Simulation summary

Formula; Space group; Case; Functional; Remark; Result
trigonal Al2MoTi3; P-3m1; (10-10) face, 11.6 Å thick film; MACE-MPA-0 (machine-learned potential); -; specific surface energy 1.98 J/m2
orthorhombic AuYMg2; Cmcm; (010) face, 15.2 Å thick film; r²SCAN; -; "average nearest-neighbor distance 2.818 Å; height difference between the highest and lowest nuclei in the film 13.86 Å; closest atom–atom distance 2.747 Å"
RbLiZnO2; C2/m; -; MACE-MPA-0 (machine-learned potential); -; formation energy -1.61 eV per atom
orthorhombic Sn5Pd; Fmmm; Ga incorporated on the Sn sublattice (site 1 of 3), 1/20 substitution; AM05; doubtful: it includes the strain energy of another functional's geometry; substitution energy 0.07 eV
tetragonal lanthanum monoantimonide (LaSb); P4/mmm; -; r2SCAN+rVV10; doubtful; "electronic density of states near the Fermi level (within about 0.2 eV) 0.403 states/eV per atom; ⟨vF⟩ 3.889 10⁵ m/s"
orthorhombic Ir5Ti6; Cmmm; (010) face, 12.7 Å thick film; r²SCAN; -; vacuum work function 4.35 eV
tetragonal AlRuMo; I4mm; (110) face, 8.3 Å thick film; r²SCAN; -; electronic density of states near the Fermi level (within about 0.2 eV) 0.561 states/eV per atom
rhombohedral ZnK4Sb2; R-3m; (10-10) face, 8.6 Å thick film; HSE06; -; conduction band minimum below the vacuum level 1.71 eV
tetragonal GaY2Si2; P4/mbm; Cu incorporated on the Ga sublattice, 1/6 substitution; HISS; -; electronic density of states near the Fermi level (within about 0.4 eV) 0.268 states/eV per atom
orthorhombic AuCa2N; Cmcm; (110) face, 10.3 Å thick film; r²SCAN; -; "average nearest-neighbor distance 2.446 Å; height difference between the highest and lowest nuclei in the film 8.966 Å; closest atom–atom distance 2.195 Å"
Sc6InAlN8; P-42m; neutral Sc vacancy (site 2 of 3), 32-atom cell; vdW-DF-cx; doubtful: the moment doesn't fit the electron count, so bands are partly filled on this k-mesh; "computed widest gap in the density of states around EF 1.082 eV; computed occupied-unoccupied gap 0.000 eV"
monoclinic PbMgKCs; P2_1/m; Li incorporated on the Mg sublattice, 1/8 substitution; B1WC; -; M_tot per cell 1 Bohr magnetons
monoclinic Zn3Au2Sc2; C2/m; -; r2SCAN+SOC; -; electronic density of states near the Fermi level (within about 0.4 eV) 0.483 states/eV per atom
Ga4Al2P3Sb3; Cm; Ge substituting for Al (next to 2 P and 2 Sb), 1 in 6; r²SCAN; -; substitution energy 1.71 eV
tetragonal Co2ScBSi; I4mm; (100) face, 3.6 Å thick film; vdW-DF2; -; vacuum work function 3.89 eV
monoclinic Ga2InAsSb2; Pm; -; HSE06; -; "computed widest gap in the density of states around EF 0.299 eV; computed occupied-unoccupied gap 0.299 eV"